First-principles data

When Hf_Ge–H_i in hexagonal GeO2 (charge 0, spin 1/2, about C1 symmetry, nucleus: Ge with 4 O at 1.76 to 2.18 Å, with the most spin) is calculated with HSE06 (remark: this charge is never the stable one; the isotropic part lacks core polarization), the ⁷³Ge principal hyperfine coupling constant of smallest magnitude is -544 MHz, the ⁷³Ge principal hyperfine coupling constant of intermediate magnitude is -546 MHz and the principal component of A(⁷³Ge) with the largest absolute value is -591 MHz.

We ran HSE06 on In_Ge–v_Ge in Ge (at the measured lattice, charge -2, spin 1/2, about C2h symmetry, nucleus: Ge with 3 Ge at 2.46 to 2.49 Å and 1 In at 2.83 Å, 3.74 Å from the atom with the most spin, mean of 2 alike) (remark: probably depends on the cell's size; sensitive to the k-mesh; rough, as it's sensitive to the k-mesh; the isotropic part lacks core polarization) and found that its ⁷³Ge principal hyperfine coupling constant of smallest magnitude is 9.27 MHz, its ⁷³Ge principal hyperfine coupling constant of intermediate magnitude is 9.34 MHz and its principal component of A(⁷³Ge) with the largest absolute value is 9.77 MHz.